DFT results

Crystal	System	Theory	Remark	Result
α-cristobalite SiO2(101) with 4.9 single silanols per nm²	reaction O-Hf(NEtMe)3* → O-HfH(NEtMe)2* + MeN=CHMe (β-hydride elimination; following O-H* + Hf(NEtMe)4 → O-Hf(NEtMe)3* + HNEtMe; the grafted Hf is bonded to one O and one OH of the surface), 1.63 nm² cell	r2SCAN+rVV10	the saddle may be that of another motion	Bader charge on the reacting Hf atom in the transition state 2.52 e; Bader charge on the reacting C atom in the transition state 0.71 e; Bader charge on the reacting N atom in the transition state -1.33 e; Bader charge on the reacting H atom in the transition state -0.57 e
amorphous HfO2 with 6.7 OH/nm²	reaction MoCl5 → MoCl4* + Cl* at a full inhibitor layer of bis(dimethylamino)dimethylsilane (bound by SiMe2(NMe2)2 + H* → SiC4H12N* + C2H7N; 1.7 per nm²), slab cell with a surface area of 1.19 nm²	r2SCAN+rVV10	an unconfirmed saddle; one patch of a glass that a learned potential made	Bader charge on the reacting Hf atom in the transition state 2.69 e; Bader charge on the reacting O atom in the transition state -1.32 e; Bader charge on the reacting Mo atom in the transition state 2.00 e; Bader charge on the reacting Cl atom in the transition state -0.46 e
bare Cu(111)	reaction Hf(NMe2)4 → Hf(NMe2)3* + NMe2* (Hf(NMe2)4 = tetrakis(dimethylamido)hafnium) at a full inhibitor layer of acetic acid (bound by AcOH → C2H3O2* + ½ H2; 6.7 per nm²), less one molecule per cell,, 1.48 nm² cell	r2SCAN+rVV10	the inhibitors move aside, over an unknown barrier	Bader charge on the reacting Hf atom in the transition state 2.54 e; Bader charge on the reacting N atom in the transition state -1.18 e
bare Ru(0001)	reaction HfCl4 → HfCl3* + Cl* at a full inhibitor layer of bis(dimethylamino)dimethylsilane (bound by SiMe2(NMe2)2 → SiC6H17N2* + ½ H2; 1.9 per nm²), less one molecule per cell,, 1.57 nm² cell	r2SCAN+rVV10	-	Bader charge on the reacting Hf atom in the transition state 2.02 e; Bader charge on the reacting Cl atom in the transition state -0.60 e